Computed values

Crystal  Method  Remark  Result
CuAlS₂:Li ([Li] = 10^18.8 cm⁻³, growth temperature 650 °C, anion share 1, Cu share 0.75)  VASP (PBEsol)  a lower limit  log10 of the solubility per cm³ 21.50
InSe grown at 650 °C with anion share 0.78, incorporating 20% GaSe and 10^17.6 cadmium atoms per cm³  VASP (PBEsol with hybrid band edges)  -  log10 of the solubility per cm³ 18.16; supersaturation -0.188 eV
Cu₂O with 10^20.7 lithium dopant atoms per cubic centimetre, synthesized at 1060 °C with the anion share set to 1  HSE06 defect energies in mass-action equilibrium  a lower limit  log10 of the solubility per cm³ 21.50
crystal of GeO₂ with aluminum doping of 10^15 per cm³, thermally annealed at 1025 °C following 1150 °C growth at anion share 1 under hydrogen at 10^0 bar  Ours   (r²SCAN)  hydrogen from H2 or its compound with the anion, whichever gives it the lower chemical potential  log10 of the solubility per cm³ 20.67
crystal of ZnTe with arsenic doping of 10^20.2 per cm³, thermally annealed at 500 °C following 1000 °C growth at anion share 0.23 under hydrogen at 10^−1 bar  HSE (33% exact exchange) defect and phase energies in mass action  -  log10 of the solubility per cm³ 19.80; supersaturation 0.168 eV
CuBr grown at 220 °C with anion share 1, incorporating 35% CuI and 10^17.5 lithium atoms per cm³  HSE (33% exact exchange) defect energies in mass action  -  log10 of the solubility per cm³ 21.20; supersaturation -0.362 eV